Calculated properties

At the r2SCAN+SOC level, TlAg3MnSe4 (space group P-43m) shows a magnetization due to electron spin of 0.14 T.